Simulation summary

Formula	Space group	Method	Result
Sc7Si2Te2	Imm2	r2SCAN meta-GGA	average Bader volume of Sc 14.4 Å^3; average Bader volume of Si 34.3 Å^3; average Bader volume of Te 37.3 Å^3
GdPtSb	F-43m	r2SCAN shifted to the HSE06 gap	n∞ 4.04; high-frequency relative permittivity 16.3; n(589 nm) 4.71; direct absorption onset at α = 1 μm⁻¹ 0.83 eV; calculated onset energy in excess of the band gap Eg 0.05 eV; direct absorption onset at α = 10 μm⁻¹ 1.55 eV
MnCoRuSb	F-43m	r2SCAN meta-GGA	spectral reflectance R(λ) at 450 nm 50 %; spectral reflectance R(λ) at 550 nm 48 %; spectral reflectance R(λ) at 633 nm 44 %; spectral reflectance R(λ) at 650 nm 43 %
Ba4AgTa3O12	Im-3m	HSE06 hybrid DFT	calculated band gap including spin-orbit coupling 2.21 eV
MgAg4Sn	C2/m	r2SCAN meta-GGA	volume-normalised absorption cross-section of a small spherical particle in water over 400–700 nm 15 μm²/μm³; volume-normalised absorption cross-section of a small spherical particle in water over 700–1350 nm 2.7 μm²/μm³
Ni5V(PO4)6	R3	r2SCAN+U	ΔEf -1.95 eV atom⁻¹
C14H18CoN12O8	P-1	r2SCAN+rVV10	bulk modulus K 16 GPa
CuCl2·2H2O	Pmna	r2SCAN+rVV10	band gap pressure coefficient -72.6 meV/GPa; calculated V(dE_g/dV) 1.61 eV; calculated logarithmic volume derivative of the minimum direct bandgap 1.61 eV; d ln μ/d ln V of the magnetic moment μ 0.12; B 22.2 GPa